TiHf3Se4Te4, two-dimensional (2D) nanosheet by DFT-PBE → average DOS within approximately ±0.2 eV of the Fermi level 0.232 states/eV per atom